Relaxed structures from a DFT study of these cases:
- a Ga vacancy with added 2 H near the interface of Al2O3 on GaN(0001)
- a Ga vacancy near the interface of Al2O3 on GaN(0001)

They can include metastable forms and reference structures, such as a clean host or a free molecule. Learned potentials proposed many of the starting structures, and made any amorphous part.

A periodic cell (Al52Ga74H6N75O79, charge +6, net moment 1 μB), relaxed in r2SCAN:
286
Lattice="11.4785 0 0 -0.4415 11.47 0 -0.3313 -0.3754 23.6772" pbc="T T T"
N 7.873 5.495 0.038
N 8.757 2.454 0.095
N 2.546 4.012 0.075
N 10.967 4.79 0.131
N 0.817 10.09 0.053
N 6.562 0.169 0.238
N 0.354 1.697 0.183
N 4.77 6.263 0.174
N 6.982 8.553 0.164
N 3.929 9.362 0.219
N 1.704 7.061 0.256
N 10.058 7.833 0.287
N 9.178 10.902 0.267
Ga 5.192 1.487 0.649
Ga 7.373 3.737 0.648
Ga 2.178 2.204 0.662
Ga 10.483 3.017 0.745
Ga 4.333 4.471 0.734
Ga 2.572 10.632 0.724
Ga 8.32 0.737 0.831
Ga 1.239 5.242 0.783
Ga 9.584 6.005 0.783
Ga 6.574 6.751 0.764
Ga 3.501 7.567 0.809
Ga 0.354 8.348 0.802
Ga 5.697 9.829 0.827
Ga 10.982 11.349 0.764
Ga 8.703 9.094 0.859
N 5.217 1.461 2.66
N 2.132 2.228 2.652
N 10.507 2.992 2.714
N 7.41 3.737 2.669
N 4.327 4.508 2.713
N 1.235 5.268 2.738
N 9.614 6.021 2.748
N 6.542 6.806 2.743
N 2.562 10.645 2.726
N 10.969 11.4 2.745
N 8.305 0.704 2.783
N 3.446 7.575 2.767
N 0.358 8.325 2.767
N 8.737 9.11 2.808
N 5.666 9.871 2.787
Ga 3.461 0.984 3.269
Ga 0.375 1.746 3.286
Ga 8.736 2.501 3.346
Ga 5.659 3.237 3.309
Ga 2.57 4 3.323
Ga 7.842 5.507 3.332
Ga 4.779 6.289 3.341
Ga 1.684 7.04 3.346
Ga 10.053 7.803 3.338
Ga 3.89 9.363 3.327
Ga 0.802 10.102 3.279
Ga 6.528 0.204 3.353
Ga 10.947 4.768 3.357
Ga 6.974 8.58 3.395
Ga 9.187 10.897 3.351
N 6.538 0.206 5.343
N 3.469 1.036 5.277
N 0.376 1.799 5.295
N 8.749 2.486 5.334
N 5.654 3.258 5.296
N 2.574 4.005 5.308
N 10.94 4.787 5.346
N 7.812 5.523 5.308
N 4.757 6.335 5.32
N 1.685 7.002 5.312
N 9.999 7.784 5.31
N 0.839 10.318 5.274
N 6.983 8.623 5.373
N 3.861 9.387 5.356
N 9.216 10.903 5.37
Ga 11.384 0.061 5.787
Ga 2.628 10.753 5.756
Ga 5.226 1.5 5.923
Ga 2.134 2.26 5.947
Ga 7.405 3.75 5.935
Ga 4.337 4.539 5.905
Ga 6.526 6.823 5.939
Ga 3.418 7.579 5.938
Ga 5.651 9.895 5.937
Ga 8.308 0.707 5.953
Ga 10.498 3.014 5.952
Ga 1.248 5.207 5.972
Ga 9.539 5.989 5.956
Ga 8.762 9.111 5.976
H 0.691 9.621 6
Ga 0.205 7.817 6.092
N 8.365 0.657 7.942
N 5.165 1.454 7.904
N 2.113 2.272 7.942
N 10.526 2.945 7.94
N 7.414 3.747 7.903
N 4.32 4.557 7.868
N 9.581 6.039 7.923
N 6.534 6.857 7.908
N 3.382 7.61 7.909
N 0.304 8.244 7.901
N 5.568 9.921 7.934
N 2.165 10.746 7.881
N -0.121 11.294 7.936
N 1.206 5.282 7.964
N 8.783 9.123 7.951
N 0.932 10.632 8.249
Ga 6.529 0.227 8.535
Ga 8.736 2.476 8.54
Ga 5.635 3.282 8.495
Ga 4.763 6.342 8.482
Ga 6.973 8.645 8.504
Ga 3.84 9.352 8.498
Ga 3.436 1.114 8.65
Ga 2.586 4.078 8.551
Ga 10.888 4.787 8.574
Ga 7.826 5.547 8.557
Ga 1.63 7.093 8.605
Ga 10.078 7.806 8.627
Ga 0.411 1.846 8.693
Ga 9.208 10.844 8.653
H 2.361 9.137 10.064
N 5.598 3.287 10.421
N 4.756 6.385 10.414
N 3.309 9.374 10.395
N 6.479 0.299 10.48
N 8.716 2.498 10.481
N 2.578 4.062 10.509
N 10.839 4.786 10.547
N 7.79 5.57 10.521
N 7.029 8.716 10.452
N 3.35 0.986 10.584
N 0.336 1.709 10.646
N 1.623 7.099 10.615
N 10.081 7.784 10.591
N 9.274 10.938 10.588
Ga 1.169 5.269 11.03
Ga 7.355 3.766 11.058
Ga 4.364 4.603 11.075
Ga 6.497 6.894 11.065
Ga 8.288 0.759 11.168
Ga 5.154 1.571 11.179
Ga 2.102 2.342 11.247
Ga 10.428 3.01 11.163
Ga 3.431 7.541 11.16
Ga 8.842 9.133 11.158
Ga 5.964 10.055 11.197
Ga 9.499 6.032 11.312
O 0.678 10.128 11.362
Ga 2.471 10.797 11.425
Ga 11.303 0.042 11.548
Ga 0.272 8.217 11.453
H 8.24 0.494 12.683
O 1.011 5.113 12.843
O 6.575 7.454 12.797
O 5.254 10.004 12.835
O 7.253 3.369 12.857
O 4.719 4.742 12.921
O 3.871 7.529 12.92
O 4.86 1.823 12.961
O 9.14 8.978 12.991
O 1.778 2.563 13.05
O 10.311 3.004 13.074
O 8.995 6.14 13.158
O 0.202 7.889 13.339
O 2.564 10.969 13.296
O -0.072 0.111 13.551
Al 8.117 7.665 13.674
Al 5.554 3.271 13.769
Al 0.372 3.705 13.802
Al 8.621 2.904 13.903
Al 4.018 6.047 13.931
Al 5.299 8.341 13.864
Al 4.236 10.915 14.008
Al 0.821 6.377 14.068
Al 10.47 8.971 14.38
Al 1.108 11.175 14.357
Al 2.688 2.527 14.575
O 8.55 1.272 14.685
O -0.375 5.212 14.81
O 2.448 6.159 14.761
O 6.973 8.566 14.855
Al 10.113 0.432 14.95
O 4.087 3.544 15.023
Al 9.278 5.698 14.979
O 5.099 6.835 15.042
O 4.343 9.454 15.01
O 5.214 0.624 15.183
O 6.638 2.935 15.21
O 8.957 3.964 15.201
O 9.61 7.573 15.178
O 1.262 3.314 15.35
O 0.572 9.74 15.255
O 9.389 10.205 15.264
O 2.156 0.991 15.426
Al 6.93 1.153 15.597
O 7.514 5.878 15.685
Al 7.908 9.591 15.992
Al 6.498 7.258 16.17
O 10.783 1.37 16.298
Al 7.464 4.141 16.349
O 7.002 10.992 16.414
Al 2.441 6.506 16.512
Al -0.146 5.017 16.619
Al 0.959 2.022 16.673
O 0.736 6.493 16.744
O 2.567 8.259 16.746
Al 4.091 9.166 16.713
Al 4.344 3.964 16.764
Al 4.657 0.895 16.865
Al 0.964 9.114 16.925
O 9.729 5.759 16.991
O 7.935 8.224 17.115
Al 9.586 7.542 17.177
O 6.276 1.481 17.312
O 3.795 2.366 17.349
O 5.938 4.471 17.39
O 3.231 5.216 17.401
O 5.305 8.006 17.352
O 10.762 8.864 17.428
O -0.008 3.476 17.484
O 4.021 10.746 17.54
Al 9.848 2.353 17.717
O 8.602 3.643 17.728
Al 7.277 0.28 18.032
O 8.827 0.962 18.273
O 1.573 1.434 18.259
O 1.58 9.845 18.466
Al 9.094 5.16 18.7
O 9.731 7.217 19.023
Al 3.299 2.328 19.107
Al 5.086 7.654 19.087
Al 10.307 9.283 19.141
Al 5.902 4.619 19.237
Al 1.58 -0.05 19.259
O 8.713 10.083 19.347
O 6 10.805 19.259
O -0.579 10.989 19.296
O 10.59 2.146 19.38
Al 0.322 3.426 19.427
O 2.132 3.712 19.356
O 10.76 4.932 19.426
Al 2.93 5.336 19.392
O 4.656 5.99 19.419
O 1.684 6.656 19.393
O 3.772 8.809 19.424
Al 4.182 10.632 19.459
Al 9.917 0.481 19.606
O 3.474 0.571 19.629
O 4.819 3.257 19.688
O 7.572 5.135 19.675
Al 1.969 8.444 19.672
Al -0.179 6.65 19.824
O 6.518 8.067 19.941
Al 7.16 9.645 19.882
O 0.151 8.493 20.097
O 1.623 -0.304 21.149
O 9.307 0.629 21.322
O 6.754 2.081 21.311
O 0.528 3.571 21.324
O 3.04 5.152 21.31
O 4.036 10.601 21.368
O 3.386 2.282 21.506
Al 5.265 2.934 21.55
O 5.826 4.772 21.508
O 2.071 8.632 21.492
O 8.988 3.848 21.573
Al 7.627 5.119 21.638
O 10.804 6.3 21.557
O 7.27 9.735 21.646
Al 3.201 0.443 21.684
O 8.039 6.902 21.721
O 10.054 9.262 21.742
O 4.851 7.631 21.752
Al 0.498 9.573 21.771
Al 8.366 2.128 21.875
Al 2.235 3.649 21.863
Al 10.623 4.509 21.929
Al 6.652 8.051 21.896
Al 4.492 5.889 21.982
Al 3.693 8.982 22.04
Al 9.645 7.518 22.127
Al 8.787 10.487 22.112
H -0.001 1.308 22.838
H 6.268 -0.25 22.893
H 1.38 6.712 22.911
N 5.276 2.865 23.632
N 3.12 0.517 23.655

A periodic cell (Al52Ga74H6N75O79, charge +6, net moment 1 μB), relaxed in r2SCAN:
286
Lattice="11.4785 0 0 -0.4415 11.47 0 -0.3313 -0.3754 23.6772" pbc="T T T"
N 7.869 5.495 0.044
N 0.81 10.09 0.047
N 8.755 2.453 0.102
N 2.543 4.016 0.084
N 10.965 4.792 0.134
N 6.554 0.168 0.241
N 0.35 1.699 0.185
N 4.762 6.262 0.186
N 6.972 8.55 0.166
N 3.916 9.358 0.216
N 1.699 7.063 0.26
N 10.049 7.836 0.294
N 9.168 10.9 0.269
Ga 5.182 1.484 0.657
Ga 2.171 2.207 0.674
Ga 7.371 3.737 0.655
Ga 4.327 4.469 0.749
Ga 2.561 10.632 0.725
Ga 8.313 0.735 0.837
Ga 10.483 3.018 0.754
Ga 1.233 5.249 0.795
Ga 9.582 6.007 0.793
Ga 6.57 6.748 0.773
Ga 3.493 7.567 0.823
Ga 0.348 8.35 0.809
Ga 5.685 9.827 0.826
Ga 10.975 11.349 0.764
Ga 8.694 9.093 0.866
N 5.205 1.456 2.668
N 2.124 2.23 2.664
N 10.508 2.991 2.723
N 7.408 3.737 2.677
N 4.322 4.504 2.73
N 2.555 10.645 2.717
N 10.957 11.4 2.734
N 8.298 0.704 2.785
N 1.235 5.279 2.75
N 9.619 6.026 2.758
N 6.541 6.8 2.756
N 3.446 7.575 2.781
N 0.355 8.331 2.759
N 8.729 9.108 2.811
N 5.659 9.869 2.786
Ga 3.446 0.975 3.286
Ga 0.367 1.732 3.303
Ga 8.738 2.498 3.35
Ga 5.658 3.229 3.312
Ga 2.557 4.003 3.337
Ga 7.853 5.505 3.343
Ga 4.776 6.286 3.345
Ga 3.88 9.372 3.334
Ga 0.794 10.114 3.3
Ga 6.523 0.2 3.354
Ga 10.949 4.768 3.368
Ga 1.676 7.055 3.371
Ga 10.057 7.812 3.359
Ga 6.968 8.582 3.395
Ga 9.183 10.896 3.355
N 6.536 0.197 5.343
N 3.425 0.988 5.292
N 0.369 1.733 5.313
N 8.753 2.48 5.336
N 5.653 3.235 5.303
N 2.545 4.026 5.326
N 7.86 5.527 5.323
N 4.766 6.32 5.349
N 1.667 7.074 5.347
N 10.054 7.825 5.333
N 0.773 10.11 5.283
N 10.953 4.77 5.351
N 6.969 8.617 5.378
N 3.847 9.394 5.36
N 9.209 10.894 5.367
Ga -0.055 -0.052 5.781
Ga 2.502 10.689 5.763
Ga 8.315 0.699 5.946
Ga 5.195 1.462 5.91
Ga 2.115 2.26 5.945
Ga 7.418 3.749 5.926
Ga 4.325 4.512 5.879
Ga 9.622 6.043 5.946
Ga 6.554 6.811 5.912
Ga 3.428 7.582 5.902
Ga 0.33 8.342 5.934
Ga 5.63 9.892 5.932
Ga 10.513 2.991 5.95
Ga 1.225 5.298 5.97
Ga 8.757 9.103 5.965
N 8.378 0.64 7.934
N 5.144 1.398 7.898
N 2.103 2.311 7.944
N 10.537 2.939 7.944
N 7.417 3.734 7.905
N 4.328 4.468 7.858
N 9.639 6.046 7.926
N 6.609 6.836 7.895
N 3.226 7.788 7.903
N 0.262 8.303 7.881
N 5.527 9.903 7.935
N 2.13 10.783 7.906
N 1.212 5.325 7.975
N 8.751 9.12 7.952
N -0.146 11.264 7.996
N 0.87 10.494 8.304
Ga 6.548 0.199 8.511
Ga 8.75 2.454 8.527
Ga 5.657 3.17 8.488
Ga 6.949 8.656 8.507
Ga 3.709 9.578 8.461
Ga 3.38 1.095 8.625
Ga 2.562 4.088 8.563
Ga 10.916 4.767 8.583
Ga 7.921 5.513 8.558
Ga 5.097 5.997 8.558
Ga 1.531 7.12 8.626
H 3.884 7.423 8.588
Ga 10.043 7.823 8.627
Ga 9.267 10.838 8.63
Ga 0.412 1.788 8.662
H 2.341 9.147 10.082
N 5.595 3.26 10.418
N 4.775 6.361 10.393
N 3.293 9.395 10.393
N 6.491 0.284 10.451
N 8.713 2.488 10.467
N 2.569 4.07 10.524
N 7.794 5.553 10.52
N 7.03 8.704 10.45
N 3.338 0.987 10.583
N 0.333 1.692 10.637
N 10.849 4.779 10.562
N 1.618 7.11 10.623
N 10.089 7.777 10.603
N 9.275 10.931 10.582
Ga 10.426 2.992 11.141
Ga 7.355 3.743 11.062
Ga 4.353 4.56 11.089
Ga 1.17 5.283 11.079
Ga 6.529 6.899 11.088
Ga 3.433 7.558 11.132
Ga 8.293 0.746 11.154
Ga 5.157 1.527 11.156
Ga 2.083 2.336 11.241
Ga 8.852 9.136 11.157
Ga 5.966 10.05 11.182
Ga 9.507 6.023 11.325
O 0.667 10.118 11.416
Ga 2.451 10.805 11.443
Ga 0.267 8.203 11.52
Ga 11.291 0.038 11.558
H 8.242 0.503 12.673
O 6.601 7.485 12.804
O 5.269 10.04 12.824
O 7.242 3.326 12.855
O 4.764 4.692 12.913
O 1.017 5.153 12.883
O 3.953 7.535 12.86
O 4.949 1.672 12.97
O 9.17 8.997 12.994
O 1.763 2.581 13.053
O 10.291 2.977 13.052
O 8.96 6.144 13.151
O 2.558 11.014 13.308
O 0.217 7.873 13.4
O -0.084 0.133 13.563
Al 8.143 7.694 13.686
Al 5.554 3.188 13.775
Al 0.332 3.723 13.762
Al 8.617 2.876 13.894
Al 4.115 6.061 13.872
Al 5.319 8.402 13.858
Al 4.262 11.02 13.968
Al 0.836 6.369 14.231
Al 10.487 8.969 14.397
Al 1.099 11.209 14.357
Al 2.622 2.57 14.604
O 8.539 1.257 14.698
O 11.01 5.137 14.726
O 2.572 6.13 14.681
O 6.989 8.601 14.858
Al 10.111 0.437 14.964
O 4.078 3.49 15.013
Al 9.25 5.677 14.963
O 5.134 6.874 15.021
O 4.343 9.512 14.979
O 5.215 0.639 15.235
O 6.614 2.92 15.231
O 8.902 3.949 15.192
O 9.585 7.569 15.165
O 0.58 9.775 15.263
O 9.407 10.206 15.293
O 2.098 1.038 15.439
O 1.207 3.377 15.364
Al 6.931 1.152 15.636
O 7.523 5.885 15.737
Al 7.918 9.608 16.011
Al 6.511 7.284 16.171
O 10.761 1.392 16.315
O 0.775 6.485 16.309
Al 7.444 4.136 16.358
Al 2.519 6.519 16.412
O 7.007 10.998 16.448
Al -0.106 4.957 16.504
Al 0.937 2.028 16.698
O 2.578 8.262 16.732
Al 4.1 9.194 16.681
Al 4.329 3.951 16.754
Al 4.66 0.906 16.906
Al 0.986 9.142 16.91
O 9.815 5.747 16.976
O 7.944 8.231 17.12
Al 9.583 7.517 17.155
O 5.302 8.026 17.338
O 6.278 1.488 17.355
O 3.782 2.37 17.372
O 5.915 4.463 17.388
O 3.201 5.216 17.362
O 10.802 8.799 17.423
O -0.002 3.494 17.505
O 4.015 10.747 17.553
Al 9.834 2.368 17.738
O 8.6 3.664 17.729
Al 7.275 0.281 18.068
O 8.818 0.977 18.299
O 1.561 1.439 18.274
O 1.577 9.851 18.461
Al 9.104 5.179 18.7
O 9.704 7.177 19.007
Al 3.304 2.337 19.141
Al 5.073 7.656 19.073
Al 10.308 9.287 19.116
Al 5.894 4.622 19.235
Al 1.577 -0.046 19.262
O 1.637 6.655 19.308
O 8.709 10.07 19.322
O 5.994 10.789 19.276
O -0.584 10.988 19.271
O 10.593 2.149 19.389
Al 0.322 3.432 19.44
O 2.13 3.723 19.352
Al 2.909 5.349 19.373
O 4.635 5.989 19.386
O 3.755 8.798 19.426
O 10.745 4.921 19.469
Al 4.173 10.621 19.469
Al 9.92 0.485 19.613
O 3.47 0.568 19.633
O 4.826 3.256 19.701
O 7.566 5.133 19.672
Al 1.949 8.44 19.656
Al -0.209 6.647 19.836
O 6.504 8.052 19.935
Al 7.162 9.623 19.876
O 0.129 8.485 20.084
O 1.611 -0.31 21.144
O 9.303 0.623 21.323
O 6.753 2.079 21.321
O 0.529 3.572 21.333
O 3.019 5.175 21.302
O 4.016 10.591 21.371
O 3.37 2.288 21.494
O 5.814 4.781 21.511
O 2.052 8.613 21.477
Al 5.267 2.937 21.559
O 8.981 3.848 21.58
Al 7.621 5.119 21.638
O 10.799 6.31 21.57
O 7.272 9.72 21.638
Al 3.188 0.442 21.689
O 8.032 6.9 21.721
O 10.048 9.261 21.742
O 4.84 7.626 21.752
Al 0.486 9.567 21.775
Al 8.364 2.128 21.885
Al 2.231 3.662 21.874
Al 10.617 4.512 21.928
Al 6.641 8.044 21.9
Al 4.478 5.89 21.997
Al 3.673 8.971 22.038
Al 9.633 7.522 22.14
Al 8.78 10.483 22.118
H -0.001 1.315 22.84
H 6.258 -0.247 22.896
H 1.379 6.713 22.916
N 5.269 2.865 23.638
N 3.111 0.52 23.654

A periodic cell (Al52Ga74H6N75O79, charge +5), relaxed in r2SCAN:
286
Lattice="11.4785 0 0 -0.4415 11.47 0 -0.3313 -0.3754 23.6772" pbc="T T T"
N 7.87 5.491 0.042
N 0.811 10.084 0.045
N 8.754 2.449 0.103
N 2.54 4.006 0.087
N 10.965 4.785 0.146
N 6.555 0.166 0.249
N 0.35 1.692 0.191
N 4.764 6.26 0.181
N 6.976 8.551 0.166
N 3.923 9.358 0.22
N 1.701 7.057 0.258
N 10.052 7.831 0.285
N 9.173 10.898 0.266
Ga 5.181 1.481 0.671
Ga 2.172 2.197 0.689
Ga 7.368 3.733 0.664
Ga 2.561 10.626 0.737
Ga 8.316 0.729 0.846
Ga 10.482 3.007 0.765
Ga 4.327 4.468 0.75
Ga 1.237 5.243 0.804
Ga 9.58 6.006 0.799
Ga 6.569 6.749 0.777
Ga 3.495 7.567 0.826
Ga 0.35 8.346 0.814
Ga 5.688 9.826 0.842
Ga 10.979 11.341 0.777
Ga 8.699 9.092 0.871
N 5.199 1.453 2.675
N 2.123 2.22 2.67
N 10.503 2.982 2.727
N 7.4 3.734 2.679
N 4.316 4.505 2.724
N 6.535 6.804 2.749
N 2.548 10.637 2.719
N 10.959 11.39 2.739
N 8.298 0.698 2.79
N 1.231 5.27 2.752
N 9.609 6.021 2.758
N 3.441 7.577 2.775
N 0.35 8.322 2.759
N 8.726 9.11 2.812
N 5.652 9.868 2.794
Ga 3.441 0.961 3.308
Ga 0.364 1.721 3.318
Ga 5.646 3.23 3.322
Ga 2.557 3.994 3.344
Ga 7.837 5.506 3.349
Ga 0.793 10.102 3.326
Ga 6.519 0.199 3.367
Ga 8.729 2.494 3.358
Ga 10.941 4.762 3.37
Ga 4.768 6.29 3.354
Ga 1.677 7.047 3.373
Ga 10.048 7.807 3.363
Ga 6.963 8.583 3.407
Ga 3.871 9.371 3.36
Ga 9.188 10.896 3.381
N 6.528 0.203 5.348
N 3.419 0.973 5.302
N 0.364 1.727 5.309
N 8.737 2.481 5.339
N 5.633 3.245 5.305
N 2.541 4.015 5.325
N 10.933 4.764 5.348
N 7.828 5.532 5.32
N 4.748 6.333 5.331
N 1.658 7.051 5.339
N 10.032 7.813 5.333
N 0.767 10.076 5.298
N 6.96 8.627 5.38
N 3.835 9.4 5.367
N 9.218 10.904 5.385
Ga -0.029 -0.06 5.849
Ga 2.485 10.68 5.837
Ga 5.187 1.471 5.921
Ga 2.111 2.248 5.941
Ga 10.502 2.98 5.942
Ga 7.398 3.753 5.931
Ga 4.315 4.537 5.905
Ga 9.588 6.03 5.941
Ga 6.524 6.823 5.94
Ga 3.408 7.595 5.939
Ga 0.315 8.296 5.918
Ga 8.305 0.697 5.959
Ga 1.214 5.276 5.963
Ga 8.748 9.111 5.965
Ga 5.615 9.899 5.957
N 5.16 1.459 7.904
N 10.509 2.947 7.938
N 7.397 3.743 7.899
N 4.307 4.567 7.869
N 9.563 6.015 7.915
N 6.525 6.864 7.908
N 3.367 7.641 7.924
N 0.258 8.164 7.894
N 5.537 9.927 7.939
N 2.137 10.759 7.905
N -0.139 11.328 7.913
N 8.353 0.656 7.951
N 2.1 2.265 7.95
N 1.192 5.278 7.966
N 8.774 9.132 7.956
H 0.46 9.088 8.253
Ga 8.718 2.474 8.536
Ga 5.62 3.284 8.489
Ga 2.575 4.067 8.535
Ga 7.803 5.539 8.541
Ga 4.75 6.358 8.48
Ga 6.946 8.664 8.512
N 0.941 10.793 8.49
Ga 6.518 0.224 8.555
Ga 3.441 1.114 8.643
Ga 10.879 4.779 8.563
Ga 1.652 7.048 8.587
Ga 9.989 7.754 8.601
Ga 3.79 9.385 8.589
Ga 9.227 10.868 8.643
Ga 0.386 1.843 8.68
H 0.727 10.272 10.106
N 5.589 3.298 10.419
N 4.742 6.389 10.411
N 6.467 0.289 10.507
N 8.707 2.495 10.478
N 2.579 4.052 10.501
N 10.845 4.803 10.546
N 7.777 5.569 10.511
N 6.989 8.735 10.456
N 3.778 9.452 10.529
N 3.357 0.982 10.579
N 0.327 1.728 10.645
N 1.652 7.116 10.596
N 10.041 7.79 10.576
N 9.275 10.933 10.594
Ga 7.347 3.764 11.046
Ga 1.192 5.264 11.016
Ga 6.488 6.914 11.039
Ga 4.36 4.618 11.07
Ga 3.459 7.626 11.129
Ga 5.637 9.967 11.079
O 0.727 10.141 11.12
Ga 8.24 0.735 11.166
Ga 5.161 1.583 11.182
Ga 2.109 2.326 11.233
Ga 10.411 3.028 11.152
Ga 8.767 9.147 11.154
Ga 9.476 6.023 11.297
Ga 0.24 8.098 11.419
Ga 2.663 10.738 11.369
Ga 11.227 0.132 11.571
H 8.351 0.582 12.69
O 1.012 5.118 12.833
O 6.576 7.417 12.795
O 7.247 3.372 12.854
O 4.709 4.763 12.921
O 3.875 7.558 12.913
O 5.36 10.032 12.904
O 4.791 1.886 12.957
O 1.771 2.557 13.033
O 9.145 8.961 12.984
O 10.321 2.991 13.074
O 9.012 6.134 13.158
O 2.576 10.898 13.25
O 0.22 7.905 13.305
O -0.042 0.048 13.507
Al 8.112 7.652 13.652
Al 5.547 3.298 13.764
Al 0.39 3.696 13.794
Al 5.324 8.359 13.848
Al 8.621 2.897 13.891
Al 4.02 6.082 13.913
Al 4.258 10.867 14.017
Al 0.825 6.377 14.057
Al 1.147 11.142 14.338
Al 10.464 8.968 14.364
Al 2.727 2.508 14.53
O 8.558 1.275 14.703
O -0.358 5.207 14.814
O 2.447 6.176 14.756
Al 10.113 0.425 14.947
O 6.99 8.549 14.851
O 4.096 3.546 15.026
Al 9.286 5.693 14.975
O 5.103 6.836 15.041
O 4.336 9.429 15.033
O 5.21 0.616 15.168
O 6.64 2.93 15.203
O 8.961 3.96 15.19
O 9.642 7.565 15.18
O 0.579 9.726 15.247
O 1.296 3.29 15.33
O 9.394 10.201 15.254
O 2.195 0.967 15.386
Al 6.926 1.146 15.585
O 7.52 5.87 15.684
Al 7.913 9.582 15.982
Al 6.499 7.25 16.162
O 10.811 1.358 16.274
Al 7.467 4.133 16.341
O 7.003 10.98 16.404
Al 2.443 6.501 16.51
Al -0.147 5.02 16.628
Al 0.984 2.019 16.652
Al 4.093 9.152 16.732
Al 4.346 3.96 16.761
O 0.739 6.491 16.759
O 2.567 8.25 16.76
Al 4.655 0.888 16.854
Al 0.965 9.108 16.928
O 9.728 5.756 16.989
O 7.946 8.219 17.108
Al 9.596 7.542 17.174
O 6.278 1.469 17.301
O 3.801 2.36 17.349
O 5.943 4.46 17.391
O 3.233 5.212 17.398
O 5.315 7.994 17.357
O 10.763 8.871 17.429
O 0 3.465 17.464
O 4.023 10.743 17.541
Al 9.863 2.347 17.702
O 8.611 3.634 17.719
Al 7.285 0.27 18.02
O 1.579 1.413 18.233
O 8.839 0.955 18.253
O 1.582 9.841 18.466
Al 9.093 5.149 18.695
O 9.736 7.223 19.021
Al 3.31 2.323 19.11
Al 5.09 7.646 19.092
Al 10.303 9.275 19.149
Al 5.905 4.612 19.24
Al 1.58 -0.055 19.256
O 2.132 3.702 19.342
O 8.708 10.083 19.336
O 6.003 10.806 19.256
O -0.58 10.983 19.3
O 10.599 2.142 19.369
Al 0.325 3.428 19.426
O 10.769 4.934 19.396
Al 2.933 5.327 19.396
O 4.658 5.981 19.415
O 1.689 6.648 19.4
O 3.776 8.806 19.412
Al 4.183 10.632 19.461
Al 9.916 0.478 19.601
O 3.474 0.568 19.628
O 4.822 3.251 19.692
O 7.577 5.125 19.674
Al 1.973 8.439 19.672
Al -0.177 6.646 19.824
O 6.52 8.066 19.942
Al 7.158 9.644 19.885
O 0.156 8.486 20.096
O 1.624 -0.307 21.145
O 9.303 0.627 21.315
O 6.755 2.084 21.315
O 0.528 3.58 21.32
O 3.044 5.138 21.31
O 4.034 10.596 21.366
O 3.382 2.279 21.506
O 5.825 4.77 21.509
O 2.076 8.632 21.487
Al 5.265 2.932 21.566
O 8.992 3.844 21.576
O 10.794 6.288 21.55
O 7.268 9.734 21.646
Al 3.197 0.439 21.697
Al 7.627 5.114 21.653
O 8.034 6.897 21.72
O 4.848 7.626 21.747
O 10.047 9.256 21.726
Al 0.499 9.569 21.775
Al 8.365 2.125 21.888
Al 2.233 3.643 21.882
Al 6.649 8.05 21.905
Al 10.623 4.503 21.954
Al 4.49 5.884 21.995
Al 9.641 7.513 22.13
Al 3.692 8.98 22.05
Al 8.786 10.485 22.116
H 0 1.305 22.846
H 6.259 -0.25 22.904
H 1.38 6.704 22.914
N 5.27 2.86 23.64
N 3.113 0.512 23.658
